Calculated properties

[PET-OMat-S (machine-learned potential)] ZrFeNi3Pd [R3m]: volume = 13.7 Å³ per atom
[r2SCAN+SOC] AgAu8In2 [Immm]: density of states within about 0.4 eV of the Fermi level = 0.315 states/eV per atom
[WC] (001) Fe4Ni7Pd surface [P-1], film thickness 18.4 Å: net magnetic moment = 1.37 μB per atom
[HSE06 hybrid DFT] (110) IrPtW2 surface [P4/mmm], film thickness 3.9 Å: work function = 4.68 eV
[r2SCAN meta-GGA] (10-11) AuPd2Sn4 surface [R-3m], film thickness 7.5 Å: work function = 4.35 eV
[PBEsol0] trirutile magnesium tantalate, Re_Ta, site fraction 1/8: calculated gap between filled and empty levels = 2.072 eV, net spin moment of the cell = 2 μB, largest spin moment on one atom = 1.131 μB
[GGA-PBEsol] Al4Au3SbSr2 [P-4m2], V_Au^{×} (4-fold site), relative to the pure elements, supercell of 30 atoms (remark: doubtful): formation energy = 1.03 eV
[HSE06 hybrid DFT] (001) BaGe2In4 surface [P42/mnm], film thickness 4.5 Å (remark: doubtful): electron affinity = 3.52 eV
[DFT-LDA] Zr4AsSe3S2 [C2/m] (remark: doubtful: it includes the strain energy of another functional's geometry): formation energy = -1.49 eV per atom
[r2SCAN meta-GGA] Al3PAs2 [Cmc21], (100) surface, 11.9 Å film: ionization potential = 5.80 eV
[HSE06 hybrid DFT] Ge5Si4C [Imm2], neutral Si-on-Ge antisite (site 2 of 5), 50-atom cell, from the pure elements (remark: doubtful: it includes the strain energy of another functional's geometry): formation energy = -0.08 eV
[HSE06 hybrid DFT] orthorhombic dicobalt silicide, Sn_Co (site 1 of 2), site fraction 1/16 (remark: doubtful): substitution energy = 1.88 eV
[MS1] Al8CuPt2Rh [P422], Ga_Al, site fraction 1/16 (remark: doubtful: it includes the strain energy of another functional's geometry): substitution energy = 0.37 eV
[PET-OMat-S (machine-learned potential)] TiCu4ZnAl2 [P4/mmm], Ga substituting for Zn, 1 in 4: substitution energy = 0.12 eV
[GGA-PBEsol] (11-20) AsCdInS surface [R3m], film thickness 8.5 Å: calculated smallest direct gap = 1.295 eV
[r2SCAN+rVV10] Fe3Hf2Sn [P63/mmc], Fe_Sn^{×}, relative to the pure elements, supercell of 36 atoms: formation energy = 0.19 eV
[r2SCAN+rVV10] (010) Bi2FeHfO6 surface [P21/c], film thickness 12.0 Å: ionization potential = 4.24 eV
[SCAN+rVV10] Co2Ga3Sc [Cmcm] (remark: doubtful: the cell isn't fully relaxed): density of states within about 0.4 eV of the Fermi level = 0.503 states/eV per atom
[GGA-PBEsol] (11-20) As2MgO6 surface [P-31m], film thickness 9.6 Å: electron affinity = 5.66 eV
[GGA-PBEsol] C2Ge2Nb3Ti [P3m1]: calculated band gap = 0.00 eV
[AM05] Al11Cu [C2/m]: density of states within about 0.4 eV of the Fermi level = 0.385 states/eV per atom
[Stillinger-Weber (force field)] Zn7HgSe2Te4S2 [P1]: volume = 25.5 Å³ per atom
[mBEEF] rock-salt ScS [Fm-3m]: density of states within about 0.4 eV of the Fermi level = 0.556 states/eV per atom
[mBEEF] CoFeSn2Zr2 [P4212] (remark: doubtful: it includes the strain energy of another functional's geometry): formation energy = -0.40 eV per atom